Computed values

1. MnZnO2 (P3m1), -1.5% biaxial strain in the (0001) plane: PBEsol strain perpendicular to the (0001) plane 1.677 %
2. VAl3O6 (R3, no. 146), -2% (0001) biaxial strain: PBE strain perpendicular to the (0001) plane 1.316 %
3. ordered Sn0.2Si0.8C (R3m, no. 160), +1.5% (0001) biaxial strain: PBE strain perpendicular to the (0001) plane -0.336 %
4. BaAlSiH (P3m1), -0.5% biaxial strain in the (0001) plane: PBE strain perpendicular to the (0001) plane 0.367 %
5. Pb3CdS4 (R-3m, no. 166), +2% (0001) biaxial strain: PBE strain perpendicular to the (0001) plane -2.011 %
6. ordered Si1.5Sn0.5C (P3m1, no. 156), +2.4% (0001) biaxial strain: PBE strain perpendicular to the (0001) plane -0.749 %
7. ordered In0.5Ga1.5O3 (R3, no. 146), -1% (0001) biaxial strain: PBEsol strain perpendicular to the (0001) plane 0.859 %
8. VSnS4 (P3m1, no. 156), +1% (0001) biaxial strain: PBE+D3(BJ) strain perpendicular to the (0001) plane -0.839 %
9. wurtzite AlSb, +0.75% (0001) biaxial strain: LDA strain perpendicular to the (0001) plane -0.366 %
10. TaMo3S4Se4 (P3m1, no. 156), -1% (0001) biaxial strain: rev-vdW-DF2 strain perpendicular to the (0001) plane 0.409 %
11. 2H-CuAlO2 (P63/mmc, no. 194), +1.2% (0001) biaxial strain: PBEsol strain perpendicular to the (0001) plane -0.390 %
12. Sb2S3 (R-3m), -0.5% biaxial strain in the (0001) plane: PBE+D3(BJ) strain perpendicular to the (0001) plane 0.490 %
13. ordered W0.5Mo0.5S2 (P-6m2, no. 187), -3% (0001) biaxial strain: PBE+D3(BJ) strain perpendicular to the (0001) plane 1.035 %
14. Ga3As2Sb (P3m1), -1% biaxial strain in the (0001) plane: PBE strain perpendicular to the (0001) plane 0.443 %
15. CaMn4O8 (R-3m, no. 166), +1% (0001) biaxial strain: PBEsol strain perpendicular to the (0001) plane -0.691 %
16. HfRhGe (P-62m), +1% biaxial strain in the (0001) plane: r²SCAN strain perpendicular to the (0001) plane -1.231 %
17. Zr2Nb6C3N5 (P3m1, no. 156), +1.5% (0001) biaxial strain: PBE strain perpendicular to the (0001) plane -1.087 %
18. NbWSe4 (P-3m1), -1.6% biaxial strain in the (0001) plane: r²SCAN+D3(BJ) strain perpendicular to the (0001) plane 0.556 %
19. La2ZnTiO6 (R-3, no. 148), -3% (0001) biaxial strain: PBEsol strain perpendicular to the (0001) plane 2.735 %
20. ordered In0.5AlGa0.5O3 (R3, no. 146), +1% (0001) biaxial strain: PBE strain perpendicular to the (0001) plane -0.621 %
21. ordered MgS0.5Se0.25Te0.25 (P3m1, no. 156), -4.5% (0001) biaxial strain: PBE strain perpendicular to the (0001) plane 3.387 %
22. BaSrLaRuO6 (R3, no. 146), -4.5% (0001) biaxial strain: PBE strain perpendicular to the (0001) plane 9.511 %
23. Al3PAs2 (P3m1), +1% biaxial strain in the (0001) plane: PBEsol strain perpendicular to the (0001) plane -0.537 %
24. CuFeC2O6 (R-3, no. 148), -1.5% (0001) biaxial strain: PBE strain perpendicular to the (0001) plane 1.600 %